Simulation summary

BLYP+U gives K2MgGeO4 (I-4) an electron effective mass m* of 0.43 mₑ.